Q: What does PBEsol+D3(BJ) give for Be₄Cd₂S₃Se₃ (P3m1, no. 156) (remark: doubtful: it includes the strain energy of another functional's geometry)?
A: The ΔEf is -0.74 eV atom⁻¹.

Q: What does hybrid DFT (HSE06) give for Ag₂RhBa (R3̄m, no. 166)?
A: The ΔEf is -0.05 eV atom⁻¹.

Q: What does DFT (r2SCAN) give for In3Al2As5 (Imm2)?
A: The ΔEf is -0.48 eV atom⁻¹.

Task: estimate the DFT (PBEsol) result for GeSn₅C₂ (P3m1, no. 156).
Answer: ΔEf 0.56 eV atom⁻¹

Q: What does vdW-DF2 give for La4Ga2N (I4/mmm) (remark: doubtful: it relaxed to a cell whose proportions differ from the given one's by over 8%)?
A: The ΔEf is -0.73 eV atom⁻¹.

Q: What does optB86b-vdW give for Os₂O₅ (C2/m, no. 12) (remark: doubtful: it includes the strain energy of another functional's geometry)?
A: The ΔEf is -0.96 eV atom⁻¹.

Task: estimate the hybrid DFT (HSE06) result for CoCa₃C₄ (C2/m, no. 12).
Answer: ΔEf -0.01 eV atom⁻¹

Q: What does optB88-vdW give for LuY₂Mg₃ (P4/mmm, no. 123) (remark: doubtful: it includes the strain energy of another functional's geometry)?
A: The ΔEf is -0.07 eV atom⁻¹.